At the PBE level, tetragonal AgReO4 in I4_1/a shows a ΔH_f of -1.29 eV per atom. In the lab, it shows a formation enthalpy of -176 kcal/mol, or -1.27 eV/atom (298 K).
According to PBE, a neutral vacant Ti site in trigonal TiTaNbC3 in P3m1 (24-atom cell) has a mean outward displacement of first-shell atoms from the defect site of 0.056 angstrom and a largest displacement of a host atom of 0.080 angstrom.
At the PBEsol level, orthorhombic perovskite MgGeO3 shows a K_0 of 196 GPa. In experiments on it, the bulk modulus is 229 GPa (perovskite).
According to WC, a nanosheet of SnSeS (remark: doubtful: it includes the strain energy of another functional's geometry) has an alloy formation energy referenced to the corresponding SnS2 and SnSe2 sheets of 5.935 meV atom⁻¹.
At the PBE level, substitutional O on the N site (next to 1 Al, 2 Ga and 1 Sc) in monoclinic ScGaAl2N4 in Pm (under +1.6% of biaxial strain in the (001) plane ({10-10} on the underlying hexagonal axes), 6.25% O) shows a lattice parameter a of 5.283 angstrom, a lattice parameter b of 3.296 angstrom, a lattice parameter c of 5.573 angstrom, a mean distance between the dopant and its 4 nearest neighbours of 2.050 angstrom and a lattice volume change on a per-atom basis of 0.149 %.
According to PET-OMat-S (machine-learned potential), the (11-20) surface of SiC in R-3m (7.7 Å film) has a γ_surf of 2.53 J/m². Measurements on SiC (phase not stated) find a mean surface energy of 2.8 J/m² (ceramic).
At the PBE level, In2B2AsP3 in Fmm2 shows a ΔH_f of 0.10 eV per atom.
According to PBEsol, monoclinic In2GaSb3 in Cm has a computed E_gap (HOMO-LUMO) of 0.000 eV.
At the PBEsol level, the (110) surface of Heusler Co2FeGe in Fm-3m (6.0 Å film) shows a magnetic moment per atom of 1.23 μ_B/atom.
According to LDA, Co substituting for Ni (site 2 of 3) in Ni3PtSi4 in Pm (1 in 12) (remark: doubtful: it includes the strain energy of another functional's geometry) has a ΔE_sub of -0.38 eV.
At the PBE+D3(BJ) level, substitutional Pb on the Bi site (next to 6 Se) in monoclinic Bi2Sb2Se3Te3 in Cm (1 in 6) shows a ΔE_sub of 0.15 eV.
At the AM05 level, the (001) monoclinic GaAlS3 surface in C2/m (20.3 Å film) (remark: doubtful: it includes the strain energy of another functional's geometry) shows a γ_surf of 0.65 J/m².
At the vdW-DF-C09 level, trigonal Ga6N5As in P3m1 shows a near-Fermi-level density of states (DOS, window half-width ≈ 0.4 eV) of 0.108 states/eV per atom.
At the PBE+D3(BJ) level, the (010) surface of CdSb in Pbca (8.2 Å film) shows an ionization potential (IP) of 4.39 eV.
According to PBE, the (110) α′-CoFe surface (8.0 Å film) has a magnetic moment per atom of 2.25 μ_B/atom.
According to revPBE+D3(BJ), substitutional Sb on the Mg site in orthorhombic CaMgF4 in Cmmm (1 in 4) has a net spin magnetisation per cell of 1 μ_B and a max. atomic spin moment m_s of 0.369 μ_B.
At the PBEsol level, the (010) surface of AgCuAl in Imm2 (4.8 Å film) shows a WF of 4.30 eV.
At the RPBE level, orthorhombic Cu6SnGe in Pmm2 shows a near-Fermi-level density of states (DOS, window half-width ≈ 0.4 eV) of 0.266 states/eV per atom.
At the PBEsol level, a neutral vacant N site (site 3 of 3) in trigonal YSc5N6 in P-3m1 (36-atom cell, from the pure elements) shows a formation enthalpy of 3.22 eV.
At the PET-OMAD-S (machine-learned potential) level, substitutional P on the S site (site 7 of 7) in triclinic W2Mo2S7Te in P1 (1 in 14) (remark: doubtful: it includes the strain energy of another functional's geometry) shows a ΔE_sub of 1.22 eV.
At the r2SCAN level, NaCl-type ErP (remark: not the ground state) shows a volume per atom of 22.0 Å^3/atom.
At the PBE+D3 level, the (11-20) rhombohedral Ge3Si surface in R3m (7.9 Å film, hydrogen-capped) shows an ionization potential (IP) of 4.42 eV.
According to LDA, a sheet of WO2 in P63/mmc (1 layer) has an electron affinity (EA) of 5.33 eV.
At the PBEsol level, the (100) surface of Si5CGe4 in Imm2 (3.7 Å film) shows a computed band gap of 0.69 eV.